Crystal & Space group & System & Theory & Remark & Result \\
\hline
In$_2$TaTi$_3$ & #123 & - & PET-MAD-S 1.6 (machine-learned potential) & - & elastic tensor component C$_{44}$ 60.35 GPa; ν$_{VRH}$ 0.365; v$_L$ (polycrystal) 4.087 km s⁻¹; transverse elastic wave velocity in the polycrystal 1.882 km s⁻¹; Debye temperature from elastic constants 238.4 K \\
Ca$_2$Rb$_2$AsSb & #99 & - & PET-MAD-S 1.6 (machine-learned potential) & - & modulus of rigidity (Hill average) 12.00 GPa; VRH-averaged elastic modulus E 30.17 GPa; elastic tensor component C$_{11}$ 45.37 GPa; elastic tensor component C$_{12}$ 3.39 GPa; elastic tensor component C$_{13}$ 14.25 GPa; elastic tensor component C$_{33}$ 32.20 GPa \\
Pb$_2$AcKSe$_4$ & #139 & - & r²SCAN+SOC & - & ΔE$_f$ -1.3 eV atom⁻¹ \\
BaSrScTaO6 & Cm & - & r²SCAN & - & ΔE$_f$ -3.5 eV atom⁻¹ \\
Mo$_2$HfTi$_2$ & #166 & - & LDA & - & electronic density of states near the Fermi level (within about 0.2 eV) 1.230 states/eV per atom \\
Zn$_3$HgSTe$_3$ & #156 & +2.4% (10$\bar{1}$0) biaxial strain & Stillinger-Weber (force field) & without LO-TO splitting & top zone-centre optical mode 396 1/cm \\
PtCs$_2$Cl$_2$Br$_2$ & #25 & - & r²SCAN & - & ΔE$_f$ -1.5 eV atom⁻¹ \\
half-Heusler MgAuSn & F-43m & - & r²SCAN & - & ΔE$_f$ -0.5 eV atom⁻¹ \\